Calculated properties

C7H8KNO3 [P21/c]; r2SCAN+rVV10; nearest neighbours (O–H) 0.97 Å; nearest neighbours (N–H) 1.01 Å; nearest neighbours (C–H) 1.08 Å; nearest neighbours (C–O) 1.26 Å; nearest neighbours (C–N) 1.38 Å; nearest neighbours (C–C) 1.39 Å
intermetallic HfFe4Au [F-43m]; DFT (r2SCAN); electrons per atom (filled shells, Hf 5d) 3.3; band centre from the Fermi level (filled shells, Hf 5d) -2.63 eV; electrons per atom (filled shells, Fe 3d) 6.8; band centre from the Fermi level (filled shells, Fe 3d) -2.49 eV; electrons per atom (filled shells, Au 5d) 9.5; band centre from the Fermi level (filled shells, Au 5d) -5.30 eV
cesium potassium aluminum antimonide Cs2KAlSb2 [Ibam]; r2SCAN + SOC; valence spin splitting 0.00 meV; valence spin splitting coefficient α 0.00 eV Å; conduction spin splitting 0.00 meV; conduction spin splitting coefficient α 0.00 eV Å
intermetallic MoNi2Rh [Pmm2]; DFT (r2SCAN); interband ε2 (0.5 eV) 84; interband ε2 (0.75 eV) 73; interband ε2 (1 eV) 57; interband ε2 (1.25 eV) 45; interband ε2 (1.5 eV) 47; interband ε2 (2 eV) 45
francium protactinium fluoride Fr2PaF6 [P-3m1]; hybrid DFT (HSE06); sizes of the largest moments within atomic spheres (Pa) 0.78 μB
PbPdB2O6 [R-3]; DFT (r2SCAN); electron density of states mass 6.0 m_e; effective density of conduction states at 300 K 3.7e+20 per cm³; distance to the next conduction band 0.18 eV; hole mass 2.2 m_e; hole density of states mass 5.7 m_e; effective density of valence states at 300 K 3.4e+20 per cm³
intermetallic Co2NbSn [Fm-3m]; DFT (r2SCAN); elastic constant (C11) 267 GPa; elastic constant (C12) 147 GPa; elastic constant (C44) 109 GPa
Ca4Pd4Ge3 [C2/c]; DFT (r2SCAN); plasma frequency 2.64 eV; rms Fermi velocity 3.81 ×10⁵ m/s; resistivity times mean free path 29.1 ×10⁻¹⁶ Ω m²; lowest plasma frequency 2.29 eV; highest plasma frequency 3.10 eV; resistivity times mean free path along best axis 21.4 ×10⁻¹⁶ Ω m²
iron gallium silicide Fe3Ga2Si3 [P-1]; r2SCAN shifted to the HSE06 gap; refractive index at 589 nm (at 53° from c) 3.90; refractive index at 589 nm (at 29° from a) 4.20; refractive index at 589 nm (at 30° from b) 4.30
cesium cadmium bismuth hydride Cs2CdBiH [P21/m]; r2SCAN+rVV10; mean Bader charge (Cs) 0.71 e; mean Bader charge (Cd) 0.17 e; mean Bader charge (Bi) -1.06 e; mean Bader charge (H) -0.54 e
La2Rh4PtSn3 [P-4m2]; DFT (r2SCAN); width of hyperbolic range 0.00 eV; mean interband ε2 from 800 to 2500 nm 37
RuSnSbO6 [P42nm]; hybrid DFT (HSE06); calculated band gap 1.60 eV
vanadium manganese boride VMnB2 [Amm2]; DFT (r2SCAN); elastic constant (C44) 198 GPa; elastic constant (C55) 204 GPa; elastic constant (C66) 248 GPa
intermetallic NbFeRuAl [F-43m]; DFT (r2SCAN); mean Bader charge (Nb) 1.20 e; mean Bader charge (Fe) -0.85 e; mean Bader charge (Ru) -2.10 e; mean Bader charge (Al) 1.75 e
silver scandium indium sulfide Ag2ScInS4 [I-4]; DFT (r2SCAN); distance to the next valence band 0.11 eV
thulium iron silicide TmFe4Si2 [Pnnm]; DFT (r2SCAN); bulk modulus 144 GPa
Sc2Ni4Al3 [Cmce]; DFT (r2SCAN); resistivity times mean free path along worst axis 19.6 ×10⁻¹⁶ Ω m²
intermetallic Sc3Rh4In [R-3m]; DFT (r2SCAN) (remark: metallic, and in good metals electrons carry most of the heat); electronic thermal conductivity by Wiedemann Franz at 300 K 40 W/(m K); bulk over shear modulus 2.26; longitudinal sound speed 5.47 km/s; transverse sound speed 2.88 km/s; mean sound speed 3.22 km/s; Debye temperature 377 K; minimum lattice thermal conductivity 0.97 W/(m K)
lithium chromium hafnium sulfide LiCrHfS4 [Imma]; DFT (r2SCAN); cohesive energy with spin-orbit coupling 4.77 eV/atom
Rb2NiPu3O12 [P-1]; r2SCAN+U; field gradient Vzz (Rb) -0.43 ×10²¹ V/m²; field gradient's asymmetry (Rb) 0.98; quadrupole coupling size (Rb) 1.39 MHz; highest NQR line (Rb) 0.796 MHz; field gradient Vzz (Ni) -0.85 ×10²¹ V/m²; field gradient's asymmetry (Ni) 0.68
half-Heusler AlLiGe; hybrid DFT (HSE06); calculated band gap 0.42 eV
intermetallic TaNb2Mo3 [P4/mmm]; DFT (r2SCAN); states at Fermi level with spin-orbit coupling 0.56 per eV per atom
mercury cadmium sulfide HgCdS2 [R-3m]; r2SCAN+rVV10 shifted to the HSE06 gap; refractive index at 589 nm (across c) 2.37; refractive index at 589 nm (along c) 3.16
scandium sulfide Sc3S2 [R-3c]; DFT (r2SCAN); absorption of a small sphere in water (400 to 700 nm) 23 μm²/μm³; absorption of a small sphere in water (700 to 1350 nm) 7.4 μm²/μm³
Pt3Si [I4/mcm]; DFT (r2SCAN); plasma frequency 2.56 eV; rms Fermi velocity 4.44 ×10⁵ m/s; resistivity times mean free path 35.2 ×10⁻¹⁶ Ω m²; lowest plasma frequency 2.25 eV; highest plasma frequency 2.70 eV; resistivity times mean free path along best axis 32.0 ×10⁻¹⁶ Ω m²
Pd14CuSn [Amm2]; DFT (r2SCAN); formation energy -0.12 eV per atom
cesium actinium plutonium sulfide Cs3Ac3PuS8 [R-3m]; hybrid DFT (HSE06); calculated least direct gap 2.09 eV
intermetallic GaBi [Cmcm]; r2SCAN+rVV10; absorption of a small sphere in water (400 to 700 nm) 5.6 μm²/μm³; absorption of a small sphere in water (700 to 1350 nm) 1.3 μm²/μm³
rubidium potassium niobium chloride RbKNbCl6 [P-31c]; r2SCAN+rVV10; effective density of valence states at 300 K 3.4e+20 per cm³; distance to the next valence band of its spin 0.00 eV; distance to the valence top of the other spin 2.48 eV
lanthanum iridium platinum antimonide La2IrPt3Sb4 [P-4m2]; DFT (r2SCAN); mean interband ε2 from 800 to 2500 nm 32
Ca3Ag2Ge4 [C2/m]; DFT (r2SCAN); interband ε2 (3 eV) 17; interband ε2 (5 eV) 6.1
PbIrCl6 [P-1]; r2SCAN+rVV10; electron effective mass 15.00 electron masses